DFT results

HISS gives a (0 0 1)-oriented surface of RuNbO$_4$ (P$\bar{4}$2$_1$m) (11.5-Å-thick slab) an ionization energy of 5.52 eV.